- Rb2PtSe2 (#71): r2SCAN+rVV10 static dielectric constant κ 8
- K2Zn3O4 (C2/c): DFT-r2SCAN static dielectric constant κ 10
- KLiZnSe2 (#119): DFT-r2SCAN static dielectric constant κ 10
- KLi2BN2 (#139): DFT-r2SCAN static dielectric constant κ 11
- 2H-MoS2 (P63/mmc): r2SCAN+rVV10 static dielectric constant κ 12 [lab value: static permittivity = 15.4 (2H, in the basal plane, infrared reflectivity)]
- CaPa2N4 (#62): DFT-r2SCAN static dielectric constant κ 37
- GaSe (#12): r2SCAN+rVV10 static dielectric constant κ 10 [lab value: GaSe (phase not stated): static permittivity = 10.6 (in the basal plane)]
- CsNaPdP2 (#63): r2SCAN+rVV10 static dielectric constant κ 14